Relaxed structures from a DFT study of the etch step *Al + *NH + HF(g) + NH3(g) → *Al-F + *NH-H + NH3(g) (HF splitting its H-F bond over Al and NH, with NH3 as the proton's relay) on AlN(10-10), with one NH2 on each top Al and one H on each top N

They can include metastable forms, forms that only their symmetry keeps from distorting, and reference structures, such as a clean host or a free molecule. Many lattices were held, and may come from another functional. Learned potentials proposed many of the starting structures, and made any amorphous part.

A slab (48 Al, 1 F, 37 H and 60 N atoms), relaxed in r2SCAN+rVV10 with the first 72 atoms held:
146
Lattice="10.556 0 0 -4.6852 8.7729 0 0 0 30" pbc="T T F"
H 1.182 0.505 6
H 3.919 1.971 6
H 6.657 3.428 6
H -1.161 4.895 6
H 1.577 6.352 6
H 4.315 7.818 6
H 2.739 0.37 6.476
H 5.476 1.83 6.475
H 8.215 3.294 6.476
H 0.396 4.754 6.475
H 3.135 6.218 6.476
H 5.872 7.679 6.476
N 1.778 0.233 6.77
N 4.515 1.695 6.77
N 7.253 3.156 6.771
N -0.566 4.62 6.77
N 2.173 6.081 6.771
N 4.91 7.544 6.77
H 8.093 1.277 7.665
H 0.274 2.738 7.665
H 3.012 4.201 7.665
H 5.75 5.662 7.665
H -2.068 7.125 7.665
H 0.67 8.586 7.665
Al 1.391 0.721 8.49
Al 4.128 2.183 8.49
Al 6.866 3.645 8.49
Al -0.952 5.107 8.49
Al 1.786 6.569 8.49
Al 4.524 8.031 8.49
N 8.298 0.921 8.607
N 0.48 2.384 8.607
N 3.218 3.846 8.607
N 5.956 5.308 8.607
N -1.863 6.77 8.607
N 0.875 8.232 8.607
N 3.023 0.95 9.423
N 5.761 2.412 9.423
N -2.057 3.875 9.423
N 0.681 5.337 9.423
N 3.418 6.799 9.423
N -4.4 8.261 9.423
Al 6.633 0.752 9.457
Al 9.371 2.214 9.457
Al 1.553 3.676 9.457
Al 4.29 5.138 9.457
Al 7.028 6.6 9.457
Al -0.79 8.062 9.457
Al 0.003 0.001 11.213
N 6.924 0.212 11.232
Al 2.741 1.463 11.213
N -0.894 1.674 11.232
Al 5.479 2.925 11.213
N 1.843 3.136 11.232
Al -2.339 4.387 11.213
N 4.581 4.598 11.232
Al 0.398 5.849 11.213
N -3.237 6.06 11.232
Al 3.136 7.311 11.213
N -0.499 7.522 11.232
Al 5.278 0.001 12.131
N 1.648 0.213 12.116
Al 8.016 1.463 12.131
N 4.386 1.676 12.116
Al 0.198 2.925 12.131
N 7.124 3.138 12.116
Al 2.936 4.387 12.131
N -0.694 4.6 12.116
Al 5.673 5.849 12.131
N 2.043 6.062 12.116
Al -2.145 7.311 12.131
N 4.781 7.524 12.116
Al 1.375 0.729 13.904
N 8.291 0.94 13.918
Al 4.106 2.199 13.903
N 0.481 2.403 13.916
Al 6.844 3.66 13.901
N 3.22 3.876 13.926
Al -0.975 5.12 13.899
N 5.954 5.331 13.92
Al 1.758 6.583 13.9
N -1.868 6.79 13.918
Al 4.504 8.039 13.902
N 0.861 8.256 13.922
Al 6.637 0.738 14.811
N 3.02 0.946 14.8
Al -1.164 2.186 14.809
N 5.749 2.418 14.811
Al 1.567 3.661 14.812
N 8.495 3.854 14.787
Al 4.318 5.128 14.838
N 0.668 5.332 14.795
Al -3.503 6.57 14.832
N 3.407 6.79 14.788
Al -0.787 8.035 14.844
N -4.401 8.246 14.799
Al 3.094 7.335 16.546
Al -0.005 0.009 16.567
N 6.909 0.218 16.593
Al 2.74 1.487 16.567
N -0.883 1.662 16.6
Al 5.457 2.98 16.581
N 1.855 3.138 16.597
Al -2.335 4.401 16.553
Al 0.347 5.882 16.567
N -3.218 6.033 16.607
N -0.54 7.531 16.637
N 4.605 4.651 16.653
N 1.668 0.222 17.417
N 4.397 1.675 17.439
N 7.142 3.107 17.403
N -0.672 4.544 17.403
N 2.026 6.055 17.399
N 4.731 7.525 17.405
Al 8.03 1.425 17.501
Al 0.217 2.895 17.522
Al 2.929 4.4 17.501
Al 0.592 8.753 17.529
Al 5.752 5.943 17.635
Al -2.213 7.256 17.712
H -0.896 4.975 18.322
H 1.812 6.426 18.335
H 4.56 7.944 18.331
H 1.468 0.519 18.373
H 4.221 2.001 18.395
H 7.052 3.344 18.39
F 6.752 7.017 18.872
N 1.061 8.291 19.243
N 8.348 1.002 19.264
N 0.452 2.526 19.308
N 3.112 3.914 19.287
N -1.381 6.653 19.25
N 5.571 5.002 19.421
H -0.399 6.815 19.443
H 2.388 3.219 19.496
H 4.844 4.25 19.503
H 2.025 8.428 19.522
H 9.189 1.468 19.594
H 0.606 1.651 19.79
H 6.481 4.72 19.775
H 7.624 1.184 19.95
H 2.909 4.665 19.944
H 0.169 3.213 19.996
H 0.465 8.458 20.043
H 5.291 5.752 20.051
H -1.9 6.679 20.118

A slab (48 Al, 1 F, 37 H and 60 N atoms), relaxed in r2SCAN+rVV10 with the first 72 atoms held:
146
Lattice="10.556 0 0 -4.6852 8.7729 0 0 0 30" pbc="T T F"
H 1.182 0.505 6
H 3.919 1.971 6
H 6.657 3.428 6
H -1.161 4.895 6
H 1.577 6.352 6
H 4.315 7.818 6
H 2.739 0.37 6.476
H 5.476 1.83 6.475
H 8.215 3.294 6.476
H 0.396 4.754 6.475
H 3.135 6.218 6.476
H 5.872 7.679 6.476
N 1.778 0.233 6.77
N 4.515 1.695 6.77
N 7.253 3.156 6.771
N -0.566 4.62 6.77
N 2.173 6.081 6.771
N 4.91 7.544 6.77
H 8.093 1.277 7.665
H 0.274 2.738 7.665
H 3.012 4.201 7.665
H 5.75 5.662 7.665
H -2.068 7.125 7.665
H 0.67 8.586 7.665
Al 1.391 0.721 8.49
Al 4.128 2.183 8.49
Al 6.866 3.645 8.49
Al -0.952 5.107 8.49
Al 1.786 6.569 8.49
Al 4.524 8.031 8.49
N 8.298 0.921 8.607
N 0.48 2.384 8.607
N 3.218 3.846 8.607
N 5.956 5.308 8.607
N -1.863 6.77 8.607
N 0.875 8.232 8.607
N 3.023 0.95 9.423
N 5.761 2.412 9.423
N -2.057 3.875 9.423
N 0.681 5.337 9.423
N 3.418 6.799 9.423
N -4.4 8.261 9.423
Al 6.633 0.752 9.457
Al 9.371 2.214 9.457
Al 1.553 3.676 9.457
Al 4.29 5.138 9.457
Al 7.028 6.6 9.457
Al -0.79 8.062 9.457
Al 0.003 0.001 11.213
N 6.924 0.212 11.232
Al 2.741 1.463 11.213
N -0.894 1.674 11.232
Al 5.479 2.925 11.213
N 1.843 3.136 11.232
Al -2.339 4.387 11.213
N 4.581 4.598 11.232
Al 0.398 5.849 11.213
N -3.237 6.06 11.232
Al 3.136 7.311 11.213
N -0.499 7.522 11.232
Al 5.278 0.001 12.131
N 1.648 0.213 12.116
Al 8.016 1.463 12.131
N 4.386 1.676 12.116
Al 0.198 2.925 12.131
N 7.124 3.138 12.116
Al 2.936 4.387 12.131
N -0.694 4.6 12.116
Al 5.673 5.849 12.131
N 2.043 6.062 12.116
Al -2.145 7.311 12.131
N 4.781 7.524 12.116
Al 1.374 0.73 13.904
N 8.291 0.939 13.918
Al 4.107 2.198 13.904
N 0.48 2.404 13.916
Al 6.843 3.66 13.898
N 3.221 3.876 13.927
Al -0.974 5.12 13.9
N 5.953 5.332 13.92
Al 1.759 6.584 13.898
N -1.868 6.791 13.919
Al 4.504 8.039 13.904
N 0.861 8.257 13.922
Al 6.639 0.737 14.812
N 3.02 0.948 14.798
Al -1.165 2.186 14.81
N 5.751 2.419 14.812
Al 1.568 3.663 14.811
N 8.492 3.853 14.784
Al 4.319 5.127 14.84
N 0.671 5.335 14.794
Al -3.504 6.573 14.832
N 3.406 6.789 14.791
Al -0.788 8.037 14.843
N -4.402 8.248 14.799
Al -2.344 4.406 16.546
Al 3.092 7.33 16.549
Al 0.007 0.012 16.569
N 6.913 0.217 16.594
Al 2.732 1.481 16.568
N -0.879 1.664 16.601
Al 5.464 2.979 16.581
N 1.853 3.139 16.597
Al 0.347 5.891 16.564
N -3.224 6.036 16.607
N -0.538 7.537 16.636
N 4.607 4.647 16.659
N 1.669 0.226 17.427
N 4.397 1.678 17.425
N 7.149 3.095 17.419
N -0.685 4.561 17.367
N 2.03 6.044 17.42
N 4.733 7.523 17.397
Al 8.047 1.417 17.506
Al 0.209 2.919 17.512
Al 2.93 4.385 17.5
Al 0.59 8.756 17.521
Al 5.756 5.943 17.636
Al -2.222 7.267 17.726
H -0.893 4.96 18.303
H 1.814 6.44 18.347
H 4.55 7.902 18.332
H 1.421 0.589 18.359
H 4.259 1.968 18.395
H 7.054 3.362 18.397
F 6.747 7.026 18.87
N 1.044 8.329 19.244
N 8.374 0.955 19.258
N 0.432 2.502 19.297
N 3.143 3.877 19.286
N -1.385 6.645 19.253
N 5.592 5.008 19.425
H -0.401 6.789 19.442
H 2.768 2.969 19.538
H 4.834 4.283 19.508
H 1.992 8.549 19.53
H 9.323 0.844 19.593
H -0.46 2.437 19.776
H 0.947 3.208 19.808
H 6.501 4.698 19.76
H 7.808 1.267 20.036
H 2.772 4.522 19.979
H 0.418 8.456 20.028
H 5.348 5.762 20.065
H -1.897 6.687 20.123

A slab (48 Al, 1 F, 37 H and 60 N atoms), relaxed in r2SCAN+rVV10 with the first 72 atoms held:
146
Lattice="10.556 0 0 -4.6852 8.7729 0 0 0 30" pbc="T T F"
H 1.182 0.505 6
H 3.919 1.971 6
H 6.657 3.428 6
H -1.161 4.895 6
H 1.577 6.352 6
H 4.315 7.818 6
H 2.739 0.37 6.476
H 5.476 1.83 6.475
H 8.215 3.294 6.476
H 0.396 4.754 6.475
H 3.135 6.218 6.476
H 5.872 7.679 6.476
N 1.778 0.233 6.77
N 4.515 1.695 6.77
N 7.253 3.156 6.771
N -0.566 4.62 6.77
N 2.173 6.081 6.771
N 4.91 7.544 6.77
H 8.093 1.277 7.665
H 0.274 2.738 7.665
H 3.012 4.201 7.665
H 5.75 5.662 7.665
H -2.068 7.125 7.665
H 0.67 8.586 7.665
Al 1.391 0.721 8.49
Al 4.128 2.183 8.49
Al 6.866 3.645 8.49
Al -0.952 5.107 8.49
Al 1.786 6.569 8.49
Al 4.524 8.031 8.49
N 8.298 0.921 8.607
N 0.48 2.384 8.607
N 3.218 3.846 8.607
N 5.956 5.308 8.607
N -1.863 6.77 8.607
N 0.875 8.232 8.607
N 3.023 0.95 9.423
N 5.761 2.412 9.423
N -2.057 3.875 9.423
N 0.681 5.337 9.423
N 3.418 6.799 9.423
N -4.4 8.261 9.423
Al 6.633 0.752 9.457
Al 9.371 2.214 9.457
Al 1.553 3.676 9.457
Al 4.29 5.138 9.457
Al 7.028 6.6 9.457
Al -0.79 8.062 9.457
Al 0.003 0.001 11.213
N 6.924 0.212 11.232
Al 2.741 1.463 11.213
N -0.894 1.674 11.232
Al 5.479 2.925 11.213
N 1.843 3.136 11.232
Al -2.339 4.387 11.213
N 4.581 4.598 11.232
Al 0.398 5.849 11.213
N -3.237 6.06 11.232
Al 3.136 7.311 11.213
N -0.499 7.522 11.232
Al 5.278 0.001 12.131
N 1.648 0.213 12.116
Al 8.016 1.463 12.131
N 4.386 1.676 12.116
Al 0.198 2.925 12.131
N 7.124 3.138 12.116
Al 2.936 4.387 12.131
N -0.694 4.6 12.116
Al 5.673 5.849 12.131
N 2.043 6.062 12.116
Al -2.145 7.311 12.131
N 4.781 7.524 12.116
Al 1.373 0.725 13.907
N 8.294 0.941 13.918
Al 4.106 2.201 13.902
N 0.482 2.4 13.917
Al 6.846 3.659 13.901
N 3.219 3.877 13.924
Al -0.978 5.122 13.895
N 5.957 5.33 13.921
Al 1.76 6.585 13.899
N -1.872 6.792 13.921
Al 4.509 8.041 13.901
N 0.86 8.257 13.924
Al 6.64 0.74 14.809
N 3.019 0.952 14.804
Al -1.162 2.184 14.814
N 5.746 2.416 14.807
Al 1.565 3.66 14.803
N -2.055 3.854 14.78
Al 4.324 5.129 14.836
N 0.667 5.331 14.79
N 3.412 6.791 14.784
Al -0.792 8.039 14.842
N -4.401 8.245 14.806
Al -3.506 6.567 14.851
Al -2.339 4.408 16.544
Al 3.115 7.35 16.538
N 6.921 0.226 16.591
Al 2.741 1.484 16.572
N -0.869 1.653 16.607
Al 5.467 2.984 16.576
N 1.858 3.145 16.602
N 4.589 4.635 16.649
Al 0.325 5.892 16.551
N 7.328 6.032 16.625
N -0.548 7.54 16.636
Al 5.868 8.759 16.583
N 1.671 0.226 17.427
N 4.402 1.676 17.446
N 7.156 3.101 17.372
N -0.671 4.542 17.4
Al 2.91 4.453 17.417
N 2.006 6.086 17.365
N 4.74 7.501 17.423
Al 8.039 1.441 17.504
Al 0.219 2.895 17.52
Al 0.603 8.745 17.516
Al -2.232 7.25 17.733
Al 5.765 5.895 17.751
H 7.066 3.462 18.323
H -0.902 4.989 18.312
H 1.803 6.492 18.29
H 1.463 0.507 18.385
H 4.255 1.929 18.425
H 4.559 7.904 18.352
F 6.761 7.037 18.904
N -1.354 6.66 19.248
N 1.092 8.3 19.232
N 8.349 1.04 19.273
N 0.587 2.577 19.32
N 5.601 4.86 19.338
H 5.651 3.847 19.377
N 2.915 4.244 19.356
H -0.376 6.828 19.445
H 2.048 8.504 19.507
H 9.243 1.373 19.613
H 2.449 3.373 19.649
H 0.643 1.658 19.742
H 3.901 4.428 19.678
H 2.338 4.981 19.755
H 7.663 1.317 19.966
H 0.047 3.145 19.967
H 0.487 8.434 20.032
H 6.169 5.209 20.101
H -1.875 6.603 20.112

A slab (48 Al, 1 F, 37 H and 60 N atoms), relaxed in r2SCAN+rVV10 with the first 72 atoms held:
146
Lattice="10.556 0 0 -4.6852 8.7729 0 0 0 30" pbc="T T F"
H 1.182 0.505 6
H 3.919 1.971 6
H 6.657 3.428 6
H -1.161 4.895 6
H 1.577 6.352 6
H 4.315 7.818 6
H 2.739 0.37 6.476
H 5.476 1.83 6.475
H 8.215 3.294 6.476
H 0.396 4.754 6.475
H 3.135 6.218 6.476
H 5.872 7.679 6.476
N 1.778 0.233 6.77
N 4.515 1.695 6.77
N 7.253 3.156 6.771
N -0.566 4.62 6.77
N 2.173 6.081 6.771
N 4.91 7.544 6.77
H 8.093 1.277 7.665
H 0.274 2.738 7.665
H 3.012 4.201 7.665
H 5.75 5.662 7.665
H -2.068 7.125 7.665
H 0.67 8.586 7.665
Al 1.391 0.721 8.49
Al 4.128 2.183 8.49
Al 6.866 3.645 8.49
Al -0.952 5.107 8.49
Al 1.786 6.569 8.49
Al 4.524 8.031 8.49
N 8.298 0.921 8.607
N 0.48 2.384 8.607
N 3.218 3.846 8.607
N 5.956 5.308 8.607
N -1.863 6.77 8.607
N 0.875 8.232 8.607
N 3.023 0.95 9.423
N 5.761 2.412 9.423
N -2.057 3.875 9.423
N 0.681 5.337 9.423
N 3.418 6.799 9.423
N -4.4 8.261 9.423
Al 6.633 0.752 9.457
Al 9.371 2.214 9.457
Al 1.553 3.676 9.457
Al 4.29 5.138 9.457
Al 7.028 6.6 9.457
Al -0.79 8.062 9.457
Al 0.003 0.001 11.213
N 6.924 0.212 11.232
Al 2.741 1.463 11.213
N -0.894 1.674 11.232
Al 5.479 2.925 11.213
N 1.843 3.136 11.232
Al -2.339 4.387 11.213
N 4.581 4.598 11.232
Al 0.398 5.849 11.213
N -3.237 6.06 11.232
Al 3.136 7.311 11.213
N -0.499 7.522 11.232
Al 5.278 0.001 12.131
N 1.648 0.213 12.116
Al 8.016 1.463 12.131
N 4.386 1.676 12.116
Al 0.198 2.925 12.131
N 7.124 3.138 12.116
Al 2.936 4.387 12.131
N -0.694 4.6 12.116
Al 5.673 5.849 12.131
N 2.043 6.062 12.116
Al -2.145 7.311 12.131
N 4.781 7.524 12.116
Al 1.372 0.724 13.904
N 8.284 0.946 13.927
Al 4.112 2.189 13.904
N 0.471 2.396 13.916
Al 6.846 3.661 13.903
N 3.22 3.866 13.917
Al -0.978 5.122 13.899
N 5.962 5.339 13.923
Al 1.762 6.586 13.896
N -1.867 6.794 13.922
Al 4.501 8.049 13.9
N 0.867 8.256 13.921
Al 6.631 0.729 14.845
N 3.021 0.936 14.801
Al 9.377 2.198 14.818
N 5.753 2.413 14.801
Al 1.567 3.646 14.791
N -2.068 3.875 14.806
Al 4.312 5.133 14.798
N 0.679 5.316 14.773
N 3.408 6.8 14.791
Al -0.77 8.03 14.844
N -4.408 8.254 14.799
Al -3.498 6.587 14.854
Al 0.378 5.869 16.534
Al 10.527 0.015 16.563
N 6.879 0.234 16.642
Al 2.743 1.449 16.573
N 9.658 1.677 16.612
Al 5.483 2.954 16.568
N 1.86 3.113 16.588
Al -2.347 4.444 16.58
N 4.594 4.611 16.593
Al 3.083 7.367 16.555
N -0.492 7.5 16.614
N -3.226 6.095 16.66
N 1.614 0.195 17.421
N 4.409 1.698 17.432
N 7.135 3.15 17.427
Al 2.938 4.401 17.387
N -0.651 4.553 17.388
N 2.052 6.022 17.366
N 4.751 7.522 17.402
Al 8.008 1.458 17.529
Al 0.216 2.903 17.497
Al 5.674 5.869 17.528
Al -2.047 7.338 17.739
Al 0.509 8.706 17.729
H -0.854 4.997 18.303
H 1.817 6.471 18.281
H 4.572 7.894 18.344
H 1.508 0.526 18.381
H 4.195 1.946 18.399
H 6.93 3.463 18.381
F -1.043 8.526 18.894
N 1.392 8.057 19.231
N 8.422 1.065 19.28
N 0.622 2.657 19.315
N 3.025 4.04 19.31
N 5.665 5.385 19.324
N -2.007 6.279 19.265
H 2.363 8.25 19.446
H 2.223 3.362 19.496
H -2.479 5.413 19.479
H 9.248 1.537 19.627
H 3.932 3.742 19.67
H 0.701 1.745 19.751
H 2.783 4.89 19.815
H 4.813 5.687 19.789
H 6.394 5.88 19.832
H 0.045 3.213 19.942
H 7.701 1.176 19.984
H -1.592 6.652 20.108
H 0.862 8.005 20.091

A slab (48 Al, 1 F, 37 H and 60 N atoms), relaxed in r2SCAN+rVV10 with the first 72 atoms held:
146
Lattice="10.556 0 0 -4.6852 8.7729 0 0 0 30" pbc="T T F"
H 1.182 0.505 6
H 3.919 1.971 6
H 6.657 3.428 6
H -1.161 4.895 6
H 1.577 6.352 6
H 4.315 7.818 6
H 2.739 0.37 6.476
H 5.476 1.83 6.475
H 8.215 3.294 6.476
H 0.396 4.754 6.475
H 3.135 6.218 6.476
H 5.872 7.679 6.476
N 1.778 0.233 6.77
N 4.515 1.695 6.77
N 7.253 3.156 6.771
N -0.566 4.62 6.77
N 2.173 6.081 6.771
N 4.91 7.544 6.77
H 8.093 1.277 7.665
H 0.274 2.738 7.665
H 3.012 4.201 7.665
H 5.75 5.662 7.665
H -2.068 7.125 7.665
H 0.67 8.586 7.665
Al 1.391 0.721 8.49
Al 4.128 2.183 8.49
Al 6.866 3.645 8.49
Al -0.952 5.107 8.49
Al 1.786 6.569 8.49
Al 4.524 8.031 8.49
N 8.298 0.921 8.607
N 0.48 2.384 8.607
N 3.218 3.846 8.607
N 5.956 5.308 8.607
N -1.863 6.77 8.607
N 0.875 8.232 8.607
N 3.023 0.95 9.423
N 5.761 2.412 9.423
N -2.057 3.875 9.423
N 0.681 5.337 9.423
N 3.418 6.799 9.423
N -4.4 8.261 9.423
Al 6.633 0.752 9.457
Al 9.371 2.214 9.457
Al 1.553 3.676 9.457
Al 4.29 5.138 9.457
Al 7.028 6.6 9.457
Al -0.79 8.062 9.457
Al 0.003 0.001 11.213
N 6.924 0.212 11.232
Al 2.741 1.463 11.213
N -0.894 1.674 11.232
Al 5.479 2.925 11.213
N 1.843 3.136 11.232
Al -2.339 4.387 11.213
N 4.581 4.598 11.232
Al 0.398 5.849 11.213
N -3.237 6.06 11.232
Al 3.136 7.311 11.213
N -0.499 7.522 11.232
Al 5.278 0.001 12.131
N 1.648 0.213 12.116
Al 8.016 1.463 12.131
N 4.386 1.676 12.116
Al 0.198 2.925 12.131
N 7.124 3.138 12.116
Al 2.936 4.387 12.131
N -0.694 4.6 12.116
Al 5.673 5.849 12.131
N 2.043 6.062 12.116
Al -2.145 7.311 12.131
N 4.781 7.524 12.116
Al 1.374 0.727 13.903
N 8.291 0.937 13.917
Al 4.109 2.2 13.901
N 0.482 2.403 13.918
Al 6.842 3.66 13.9
N 3.222 3.877 13.921
Al -0.975 5.123 13.899
N 5.951 5.332 13.922
Al 1.762 6.587 13.901
N -1.87 6.792 13.92
Al 4.505 8.037 13.903
N 0.862 8.257 13.926
Al 6.64 0.737 14.818
N 3.019 0.948 14.798
Al 9.385 2.185 14.798
N 5.749 2.413 14.802
Al 1.575 3.667 14.799
N -2.058 3.855 14.78
Al 4.317 5.127 14.849
N 0.672 5.335 14.796
Al -3.507 6.567 14.845
N 3.408 6.795 14.797
Al -0.789 8.036 14.843
N -4.402 8.247 14.799
Al 8.198 4.408 16.547
N 6.926 0.22 16.61
Al 2.749 1.488 16.561
N -0.882 1.654 16.597
Al 5.469 2.996 16.571
N 1.861 3.139 16.592
Al 0.35 5.896 16.564
N 7.326 6.04 16.616
Al 3.107 7.33 16.563
N -0.537 7.539 16.639
Al 5.872 8.765 16.567
N 4.58 4.639 16.65
N 1.676 0.231 17.413
N 4.404 1.682 17.419
Al 0.211 2.927 17.408
N 7.149 3.107 17.389
N -0.679 4.55 17.381
N 2.023 6.063 17.412
N 4.747 7.52 17.422
Al 8.023 1.463 17.504
Al 2.923 4.405 17.524
Al 0.595 8.758 17.52
Al 5.764 5.892 17.733
Al -2.223 7.244 17.726
H 6.904 3.534 18.307
H -0.906 4.989 18.299
H 1.822 6.438 18.349
H 1.458 0.459 18.381
H 4.288 1.973 18.391
H 4.627 7.847 18.382
F -3.766 7.081 18.891
N -1.344 6.637 19.237
N 8.357 1.305 19.338
N 0.288 2.547 19.318
N 2.753 4.007 19.327
N 5.76 4.827 19.252
N 1.019 8.368 19.268
H 4.986 4.221 19.483
H -0.363 6.748 19.451
H 6.536 0.054 19.617
H 0.94 1.838 19.639
H -0.686 2.21 19.565
H 8.577 0.439 19.819
H 3.078 3.148 19.758
H 0.594 3.406 19.778
H 7.683 1.794 19.92
H 3.02 4.751 19.964
H 0.31 8.418 19.988
H 6.125 5.234 20.104
H -1.872 6.522 20.091
